Calculated properties

Ti4Cu2O (Fd-3m) | r2SCAN (remark: the magnetic order is undecided) | maximum atomic magnetic moment μ_max 0.38 Bohr magnetons | magnetic polarization J 0.28 T | Fermi-level spin polarization magnitude 23 % | energy by which FM order is favored over the best competing order 3 meV per magnetic atom
VCrGa₂ (I4/mmm) | PBEsol | maximum atomic magnetic moment μ_max 1.64 Bohr magnetons | magnetic polarization J 0.00 T | Fermi-level spin polarization magnitude 0.00 %
Ba₈Mn₄O₁₃ (C2) | r2SCAN+U | maximum atomic magnetic moment μ_max 3.85 Bohr magnetons | magnetic polarization J 0.00 T | energy by which FM order is favored over the best competing order -74.8 meV per magnetic atom
Cu₇Ni₄Ti₂VO₁₄ (C2/m) | r2SCAN (remark: the magnetic order is undecided) | maximum atomic magnetic moment μ_max 1.59 Bohr magnetons | magnetic polarization J 0.31 T | energy by which FM order is favored over the best competing order -1 meV per magnetic atom
Li₃Ru₄O₈ (R3m) | r2SCAN | maximum atomic magnetic moment μ_max 0.96 Bohr magnetons | magnetic polarization J 0.40 T | Fermi-level spin polarization magnitude 100 % | energy by which FM order is favored over the best competing order 6.7 meV per magnetic atom
K₂FeO₃ (Pbcn) | r2SCAN+U | maximum atomic magnetic moment μ_max 3.12 Bohr magnetons | magnetic polarization J 0.00 T | energy by which FM order is favored over the best competing order -62 meV per magnetic atom
Ca₇ZrIrZn (Cmcm) | r2SCAN | maximum atomic magnetic moment μ_max 0.05 Bohr magnetons | magnetic polarization J 0.02 T | Fermi-level spin polarization magnitude 2 %
NaCa₃Gd₄Ti₃Ta₄NbO₂₈ (P1) | r2SCAN | maximum atomic magnetic moment μ_max 6.81 Bohr magnetons | magnetic polarization J 0.00 T | energy by which FM order is favored over the best competing order -2 meV per magnetic atom
PtVF₈ (Pmna) | r2SCAN+U+rVV10 | maximum atomic magnetic moment μ_max 0.75 Bohr magnetons | magnetic polarization J 0.00 T | energy by which FM order is favored over the best competing order -10 meV per magnetic atom
FeNi2Cu (P4/mmm) | r2SCAN | maximum atomic magnetic moment μ_max 3.19 Bohr magnetons | magnetic polarization J 1.19 T | Fermi-level spin polarization magnitude 54 % | energy by which FM order is favored over the best competing order 44 meV per magnetic atom
CoTa₂O₆ (P4₂/mnm) | r2SCAN+U | maximum atomic magnetic moment μ_max 2.63 Bohr magnetons | magnetic polarization J 0.00 T | energy by which FM order is favored over the best competing order -3 meV per magnetic atom
Cs₄Pt (Cmcm) | r2SCAN (remark: the magnetic order is undecided) | maximum atomic magnetic moment μ_max 0.02 Bohr magnetons | magnetic polarization J 0.01 T | Fermi-level spin polarization magnitude 7 %